(001) CaFe2O4-type BaGd2O4 surface / DFT-r2SCAN / specific surface energy: 0.85 J/m^2
(001) Pb2NiTeO6 surface (C2/m) / DFT-r2SCAN (remark: perhaps lowered by a distortion) / specific surface energy: 1.08 J/m^2
BP3O6N2 (P1), (11-2) surface / DFT-r2SCAN / specific surface energy: 1.08 J/m^2
SrCoSiH (P4/nmm), (102) surface, no spin / DFT-r2SCAN / specific surface energy: 1.05 J/m^2